With HSE, we obtain for P in an interstitial position (Pᵢ) in galena (lead monosulfide) (remark: a lower state may be missing; a further charge may be stable; this method missed its lab check) a maximum stable charge state, q_max of 3 e and a lowest thermodynamically stable charge state of -1 e.
Calculations on the recoil ejection of OH from the surface of Si₀.₅Ge₀.₅(100)-(2×1) with one H on each dimer atom, then O added at 19.6 per nm² (7.25 eV center-of-mass recoil of OH along the outward normal, with its O atom 1.43 Å below the highest atom and 1 O-Si bond to the substrate, cell area 1.22 nm², T = 0 K, one trajectory) with r2SCAN molecular dynamics yield a perpendicular kinetic energy E⊥ of OH at 6.19 fs of 5.49 eV, a perpendicular kinetic energy E⊥ of OH at 13.62 fs of 3.23 eV, a perpendicular kinetic energy E⊥ of OH at 22.49 fs of 1.74 eV, a perpendicular kinetic energy E⊥ of OH at 35.99 fs of 1.00 eV, a perpendicular kinetic energy E⊥ of OH at 51.88 fs of 0.63 eV and a perpendicular kinetic energy E⊥ of OH at 72.88 fs of 0.46 eV.
With HSE, we obtain for Ir in an interstitial position (Irᵢ) in β-trisilicon tetranitride (charge +2, spin 1/2, about Ci symmetry, nucleus: N with 3 Si at 1.78 to 1.80 Å and 1 Ir at 2.26 Å, 2.26 Å from the atom with the most spin, mean of 2 alike) a ¹⁴N A-tensor eigenvalue of smallest magnitude of 1.38 MHz, a principal component of A(¹⁴N) with the second-largest magnitude of 1.43 MHz, an A(¹⁴N) principal value (largest in magnitude) of 2.37 MHz and a core-polarization correction to the ¹⁴N Fermi-contact hyperfine coupling of 0.05 MHz.
Calculations on Ru(dmbd)(CO)3 adsorbed on Al-terminated RuAl(100) precovered with 6.2 CH3 per nm² (1.61 nm² cell, dmbd: 2,3-dimethylbutadiene) with RPBE//rev-vdW-DF2 (remark: the same calculation in rev-vdW-DF2 missed its lab check on clean surfaces) yield an E_ads (negative if bound) of 0.53 eV.
Calculations on an O atom (bonded to 1 In and 2 Ga; 2.95 Å from the defect) at an O vacancy holding one H (charge -1; as H on metal; the missing O was bonded to 1 In, 1 Ga and 1 Zn; nearest metals Ga at 1.5 Å, In at 1.8 Å, Zn at 2.3 Å, In at 3.4 Å and Ga at 3.6 Å) in amorphous InGaZnO_x (In/Ga/Zn molar ratio 1/4/1) with r²SCAN (remark: not checked against measurements; a learned potential made the glass; metals trap two of the electrons, and in HSE06 such forms are almost never as stable as charge +1; without the cell's charged background, about 0.2 eV higher per unit of positive charge; with the core hole its sign may differ) yield an O 1s binding energy shift in the initial-state approximation, relative to the O mean in the pristine film of -0.22 eV and a ΔEB(O 1s, initial state) with respect to the same site in the defect-free cell of -0.25 eV.
With r2SCAN+rVV10, we obtain for an unsupported 6-cation-layer (111) slab cleaved from ferroelectric o-Hf₀.₅Zr₀.₅O₂ (Pca21) (polar axis c, Hf and Zr in alternate planes, with 1 × (OH⁻ added on the positive face and H⁺ added on the negative face), doped with 1 Ge for Hf per 45 Å² cell, dopants in the outermost cation layer at the polarization's negative face) (remark: not checked against measurements; includes a lasting rearrangement of the host; sensitive to the arrangement of H) a Δ[E_vac(+P face) − E_vac(−P face)] on doping of -0.05 eV.
With r2SCAN+rVV10//rev-vdW-DF2, we obtain for Hf(cyclo[CCHCHCHCH])(CH3)2Cp adsorbed on Si-terminated HfSi(210) (axes b < c < a) (remark: the same calculation in rev-vdW-DF2 missed its lab check; an adsorbate's ring lies on the surface, and has nearly left its metal) a formation energy referenced to solid Hf and gas-phase CH₄ and H₂ of 10.60 eV.
With RPBE//rev-vdW-DF2, we obtain for the reaction Rh(C2H4)2(acac)(g) + 47/4 O2(g) → Rh(s) + 9 CO2(g) + 15/2 H2O(g) (acac: acetylacetonate) (remark: this method missed its lab check, putting depositions too far uphill) an electronic energy change of the reaction, ΔE of -48.58 eV, a free energy of reaction, ΔGr, at 200 °C and a partial pressure of 1 bar for each gas of -50.57 eV, a free energy of reaction, ΔGr, at 300 °C and a partial pressure of 1 bar for each gas of -51.03 eV and a free energy of reaction, ΔGr, at 400 °C and a partial pressure of 1 bar for each gas of -51.49 eV.
Calculations on the recoil ejection of ZnF from the surface of a-InGaZnO₄ with OH (reconstructed) + 3.4 HF nm⁻² (ZnF (bridging ligands included) given a 8.927 eV kick normal to and out of the surface, 3 Zn-O and 1 F-Zn bonds to the surface, Zn lying 1.29 Å below the top atom, 1.16 nm² lateral cell, 0 K, one MD run, desorbing fragment = kicked atoms with retained ligands, minus any fragments that broke loose) with r2SCAN molecular dynamics (remark: may be off, as the trajectory didn't conserve energy well; a learned potential made the glass) yield a perpendicular kinetic energy of the ejecting fragment, t = 119.8 fs of 1.01 eV, a perpendicular kinetic energy of the ejecting fragment, t = 154.3 fs of 0.45 eV and a perpendicular kinetic energy of the ejecting fragment, t = 203.78 fs of 0.26 eV.
With transition-state theory on rev-vdW-DF2 on r2SCAN+rVV10 geometries, we obtain for one NH3 molecule in GeO₂ in the amorphous state (remark: not checked against measurements; a learned potential made the glass; may hold only below about 10^-8 Pa; uncertain by an order of magnitude or more; a real film may be far more permeable; in some cells a lower path may be missing, or one of the path's saddles is unconfirmed, so the barrier may be too low) a decadic logarithm of the gas permeability coefficient in mol/(m s Pa), low-concentration limit, 25 °C, median of 5 model cells of -19.6.
Calculations on V_Al near the Si₃N₄/Al₀.₂₅Ga₀.₇₅N interface on the polar faces of Al₀.₂₅Ga₀.₇₅N (Al₀.₂₅Ga₀.₇₅N side of interface 2, the N-face (0001̄) of Al₀.₂₅Ga₀.₇₅N facing Si₃N₄, 1.4 Å in, 4 N neighbours) with HISS (remark: one site in one model; includes a wider rearrangement of the stack; not converged with the cell's size; the same calculation in HSE06 missed its lab check) yield a Fermi level position above the Al₀.₂₅Ga₀.₇₅N VBM where the stable charge state changes between -1 and -2 of 2.73 eV and a Fermi level position above the Al₀.₂₅Ga₀.₇₅N VBM where the stable charge state changes between -2 and -3 of 2.74 eV.
Calculations on the second intermediate in the aqueous cleavage of the Si-Si bond of SiH2(SiH3)-SiH3 (a cluster model of silicon) by HF2⁻ (no further explicit waters, etchant at 1 mol/L, associative path; at this point: with the bond broken and a new group on the center) with B3LYP-D4/C-PCM yield a r(Si–Si_leaving) of 3.108 Å, a silicon–fluorine distance in the new bond of 1.675 Å and an entering group–reaction centre–leaving group bond angle of 165 °.
With BEEF-vdW + harmonic transition-state theory on rescaled rev-vdW-DF2 geometries and vibrations, we obtain for near-surface B diffusion into the Al-terminated NiAl(100) slab (B areal density 1.5 nm⁻², from the energetically preferred site in the top 2.15 Å to that 2.15–4.3 Å below the surface) (remark: not checked against measurements; a host atom moved far off its site; metastable, as a structure with a displaced host atom lies lower; run without spin, though it may be magnetic; a lower route may have been missed) a log10 of the rate coefficient in 1/s at 200 °C of 3.4, a log10 of the rate coefficient in 1/s at 300 °C of 5.1 and a log10 of the rate coefficient in 1/s at 400 °C of 6.2.
Calculations on an O atom (bonded to 4 In; 3.06 Å from the defect) at an O vacancy (charge 0; the missing O was bonded to 3 In; nearest metals In at 2.1 Å, In at 2.2 Å, In at 2.8 Å, In at 3.6 Å and In at 3.6 Å) in amorphous In-Ga-Zn oxide (In:Ga:Zn = 10:1:1) with r²SCAN (remark: such values missed their lab check; a learned potential made the glass; it may ionize in a larger cell; includes a lasting rearrangement of the glass) yield an electric quadrupole coupling constant C_Q of the O-17 nucleus of 2.99 MHz and an asymmetry parameter η of the electric field gradient tensor of 0.54.
Calculations on NO adsorbed on Si(100)-(2×1), with one NH2 and one H on each dimer, and every NH2 on the same side of the row (coverage 0.85 per nm², intact) with r2SCAN+rVV10 (remark: at best metastable, as a reacted form is lower in r2SCAN+rVV10) yield an adsorption-induced deformation energy of the surface of 0.01 eV, an adsorbate preparation energy of 0.00 eV, an E_int between the deformed adsorbate and surface of -0.23 eV, a nonlocal dispersion contribution to the adsorption energy of -0.08 eV, a zero-point energy change upon adsorption (ΔZPE) of 0.02 eV and a highest harmonic ν̃ of the adsorbate of 1861 cm^-1.
With LC-ωPBE-D3(BJ)/SMD//B3LYP-D4, we obtain for the aqueous cleavage of the In-N bond of InF2(H2O)-NHIn(OH)2(H2O) (a cluster model of InN) by H3PO4 (3 further explicit waters, etchant at 1 mol/L, a path on which the metal first binds the new group) (remark: this method missed its lab check; includes the metal's uptake of water; the metal may hold too few waters; forms with a further bridge, which can be much lower, were left out) a free energy of the pre-reaction complex with respect to the isolated reactants at 25 °C of -85.2 kJ/mol, a Gibbs energy of activation Δ‡G for TS1 measured from the isolated reactants (formation of the In-O bond, 25 °C) of -69.1 kJ/mol, a Gibbs free energy change from the separated reactants to the bond-intact intermediate bearing a new non-water ligand on the metal center at 25 °C of -97.9 kJ/mol, a Gibbs free energy ΔG at 25 °C of the second transition state, in which the In–N bond breaks and H is transferred, referenced to infinitely separated reactants of -16.6 kJ/mol and a ΔGPC relative to isolated reactants (T = 25 °C) of -120.4 kJ/mol.
Calculations on TS4 of Si-N bond breaking in SiF₃-NHSi(NH₂)₃ (SiN_x cluster model) by HF in water (3 further explicit waters, etchant at 1 mol/L, associative path; at this point: Si-N breaks) with ωB97M-V/SMD//B3LYP-D4 yield a Si-N Wiberg bond order (bond to the leaving group) of 0.06, a partial charge on the central Si from IAO population analysis of 2.03 e and an IAO charge q(N) of the leaving atom of -1.03 e.
With HSE, we obtain for 2 F added to a regular As-As bond near the interface of Al₂O₃ on the As-terminated (001) face of GaAs (1.0 Å deep in GaAs, interface 1, top As-terminated GaAs(001)/Al₂O₃ interface) (remark: one site in one model; one charge is only metastable; the passivant doesn't stay bonded at the defect; the defect moves or rebonds away from this site; this method missed its lab check) a Fermi level position above the GaAs VBM where the stable charge state changes between 0 and -2 of -0.62 eV and a Fermi level position above the GaAs VBM where the stable charge state changes between -1 and -2 of -1.75 eV.
With r2SCAN on HSE06 geometries, we obtain for a H–vacancy defect pair (Hᵢ–V_Al) in θ-aluminum(III) oxide (charge -1, spin 1/2, on the Al site with 4 O at a mean 1.77 Å, about Cs symmetry, nucleus: Al with 4 O at 1.75 to 1.80 Å, 3.13 Å from the atom with the most spin, mean of 2 alike) a ²⁷Al quadrupolar coupling constant of 5.55 MHz and a Voronoi atomic spin population ρ of -0.001 electrons.
Calculations on randomly placed Mo atoms on Hf sites in HfN in Fm-3m (12.0 per 100 lattice sites, or 24% of the Hf sites) with GGA-PBEsol yield a minimum interatomic distance r_min for Mo-Mo pairs of 2.74 Å, a shortest Mo–Hf distance of 2.81 Å, a shortest Mo–N distance of 2.09 Å, a minimum interatomic distance r_min for Hf-Hf pairs of 2.98 Å, a shortest Hf–N distance of 2.10 Å and a minimum interatomic distance r_min for N-N pairs of 2.90 Å.
Calculations on a Hf atom (bonded to 7 O at 1.99 to 2.43 Å; 2.7 Å from the defect's centre; 1.0 Å into the amorphous HfO2 from the interface) at interstitial H (charge +1; 0.7 Å into the amorphous HfO2 from the interface) in a stack of amorphous HfO2 on amorphous Al2O3 with HSE (remark: one small model of the interface; includes a wider rearrangement of the stack) yield a ground-state Hf partial charge from intrinsic atomic orbitals of 1.59 e.
Calculations on a La atom occupying a Be lattice site (La_Be) in alpha-beryllium monoxide (net charge +1 e) with GGA-PBEsol yield a La-O bond length (3 nearest O atoms) of 2.11 Å, a radial force constant kr between La and each of its 3 nearest O neighbours of 15.6 eV/Å², a 4th shortest La–O interatomic distance of 2.13 Å and a k_stretch(La–O) for the 4th nearest O of 14.2 eV/Å².
With HSE06 ΔSCF on r2SCAN geometries, we obtain for an In atom (neighbours O at 2.20, 2.22, 2.29, 2.31 and 2.38 Å; H at 1.90 Å; nearest metal Ga at 3.31 Å; 1.9 Å from the defect) at an O vacancy holding one H (charge +1; as H on metal; the missing O was bonded to 4 In; nearest metals In at 2.2 Å, In at 2.2 Å, In at 2.4 Å, In at 2.6 Å and In at 3.6 Å) in amorphous indium gallium oxide with an atomic In:Ga ratio of 2:1 (remark: not checked against measurements; a learned potential made the glass; without the cell's charged background, about 0.2 eV higher per unit of positive charge) an In 3d core-level binding energy shift relative to the In average in the defect-free film of 0.55 eV.
With r2SCAN with HSE06 band edges + a hydrogenic model with r2SCAN's band mass, we obtain for a S atom occupying a P lattice site (S_P) in ordered In₀.₂₅Al₀.₇₅P in #215 (ordered alloy) (remark: the host's gap may be too narrow; this method missed its lab check) an ε(0/+1) − Ev of 2.32 eV and an Ec − ε(0/+1) of 0.08 eV.